First-principles data

Calculations on AlAs2Ga3PSb [Pm, #6] (+1.5% biaxial strain parallel to (001)) with GGA-PBEsol yield an energy relative to the unstrained cell of 4.494 meV/atom and a mean in-plane stress, positive in tension of 2.111 GPa.
Calculations on sinoite (disilicon dinitride oxide) ((010) biaxial strain, ε∥ = -3%, ε⊥ = 0) with PET-OMat-S (machine-learned potential) yield an energy relative to the unstrained cell of 23.67 meV/atom and a mean in-plane stress, positive in tension of -10.45 GPa.
With r²SCAN, we obtain for Al2GaIn2N8Y3 [Cm, #8] (uniaxial [100] strain of +2.4%) an energy relative to the unstrained cell of 2.518 meV/atom and a uniaxial stress, positive in tension of 1.467 GPa.
With GGA-PBEsol, we obtain for Al4As2PSb [R3m, #160] ([0001] axis strained by +1%, remaining dimensions unchanged) an energy relative to the unstrained cell of 0.959 meV/atom and a uniaxial stress, positive in tension of 1.344 GPa.
With PET-OMAD-S (machine-learned potential), we obtain for Ga3AlO6 [R3] (-3% biaxial strain in the (0001) plane) an energy relative to the unstrained cell of 25.69 meV/atom and a mean in-plane stress, positive in tension of -14.99 GPa.
Calculations on α-quartz silicon dioxide [P3221, #154] (+1% biaxial strain parallel to (0001)) with PET-OMAD-S+D3(BJ) (machine-learned potential) yield an energy relative to the unstrained cell of 0.618 meV/atom and a mean in-plane stress, positive in tension of 0.795 GPa.
Calculations on PtSiZr [Pnma, #62] (-1.5% biaxial strain parallel to (001)) with GGA-PBEsol yield an energy relative to the unstrained cell of 8.613 meV/atom and a mean in-plane stress, positive in tension of -5.795 GPa.
With MACE-MPA-0 (machine-learned potential), we obtain for AsK4PZn [R3m, #160] (uniaxial [11-20] strain of +3%) an energy relative to the unstrained cell of 2.250 meV/atom and a uniaxial stress, positive in tension of 0.657 GPa.
With MACE-MPA-0 (machine-learned potential), we obtain for Ga2AlPAs2 [C2] (+2.25% biaxial strain in the (001) plane, other dimensions held) an energy relative to the unstrained cell of 11.60 meV/atom and a mean in-plane stress, positive in tension of 3.433 GPa.
With PET-OMAD-S (machine-learned potential), we obtain for β′-RuTa (uniaxial [100] strain of +3.6%) an energy relative to the unstrained cell of 9.251 meV/atom and a uniaxial stress, positive in tension of 2.082 GPa.
With PET-MAD-S 1.6 (machine-learned potential), we obtain for Ba2O8Si2Zr [P4bm, #100] ((001) biaxial strain, ε∥ = +3%, ε⊥ = 0) an energy relative to the unstrained cell of 21.38 meV/atom and a mean in-plane stress, positive in tension of 7.086 GPa.
Calculations on GeSi3TaTi3 [Pmm2, #25] (-2.4% biaxial strain parallel to (001)) with MACE-MPA-0 (machine-learned potential) yield an energy relative to the unstrained cell of 8.699 meV/atom and a mean in-plane stress, positive in tension of -4.094 GPa.
With EAM (force field), we obtain for Ta3W4 [R3, #146] (shear strain of +1.5% between the [1-100] and [11-20] directions) an energy relative to the unstrained cell of 1.359 meV/atom and a shear stress of 1.755 GPa.
Calculations on ordered Zr0.75Ti0.25O2 [Amm2, #38] (uniaxial [100] strain of -1.5%) with rigid-ion Morse (force field) (remark: doubtful) yield an energy relative to the unstrained cell of 2.024 meV/atom and a uniaxial stress, positive in tension of -4.034 GPa.
With r2SCAN+D3(BJ), we obtain for CdPSe3 [R-3, #148] (+1% biaxial strain parallel to (0001)) an energy relative to the unstrained cell of 1.488 meV/atom and a mean in-plane stress, positive in tension of 1.079 GPa.
Calculations on FePt [R-3m, #166] (shear strain of +4.5% between the [0001] and [1-100] directions) with SevenNet-l3i5 (machine-learned potential) yield an energy relative to the unstrained cell of 5.382 meV/atom and a shear stress of 2.607 GPa.
Calculations on MgO3Zn2 [Cmc21, #36] (+3% biaxial strain parallel to (001)) with GGA-PBE yield an energy relative to the unstrained cell of 12.98 meV/atom and a mean in-plane stress, positive in tension of 5.435 GPa.
Calculations on In5GaAs6 [Cm] (+2.4% biaxial strain in the (001) plane) with r²SCAN yield an energy relative to the unstrained cell of 11.60 meV/atom and a mean in-plane stress, positive in tension of 2.766 GPa.
With PET-MAD-S 1.6 (machine-learned potential), we obtain for PbZrO3 (PZO) [Amm2, #38] (-3% biaxial strain parallel to (100)) an energy relative to the unstrained cell of 24.41 meV/atom and a mean in-plane stress, positive in tension of -9.713 GPa.
With SevenNet-l3i5 (machine-learned potential), we obtain for Ga2NP [P3m1, #156] ((0001) biaxial strain, ε∥ = +3%, ε⊥ = 0) an energy relative to the unstrained cell of 17.56 meV/atom and a mean in-plane stress, positive in tension of 5.658 GPa.
With GFN1-xTB (tight binding), we obtain for AlAs (aluminum arsenide) (-1.5% biaxial strain parallel to (001)) an energy relative to the unstrained cell of 2.450 meV/atom and a mean in-plane stress, positive in tension of -1.253 GPa.
Calculations on MgZnO2 [P3m1] (+3% biaxial strain in the (11-20) plane) with MACE-MPA-0 (machine-learned potential) yield an energy relative to the unstrained cell of 12.40 meV/atom and a mean in-plane stress, positive in tension of 5.414 GPa.
With SevenNet-0 (machine-learned potential), we obtain for CaF2-type Ga2Pt (-0.8% biaxial strain parallel to (001)) an energy relative to the unstrained cell of -0.264 meV/atom and a mean in-plane stress, positive in tension of 0.197 GPa.
Calculations on Li2NbO6Ta [R3, #146] (-0.75% biaxial strain parallel to (0001)) with SevenNet-l3i5 (machine-learned potential) yield an energy relative to the unstrained cell of 1.202 meV/atom and a mean in-plane stress, positive in tension of -2.216 GPa.